{"formula": "c-Si", "case": "F–Sn complex (F_{i}–Sn_{Si}), trigonal C_3v center, charge q = -1", "xc": "HSE06 at r2SCAN's lattice", "F–Si bond length at the defect (64-site supercell, single k-point) [Å]": 1.804}